Zn2SSe (R3m) (-1% biaxial strain in the (0001) plane) was studied in hybrid DFT (HSE06), where its computed bandgap energy equals 2.64 eV. Within hybrid DFT (HSE06), CsRbH2S2 (Pm) is found to have a computed bandgap energy of 4.14 eV.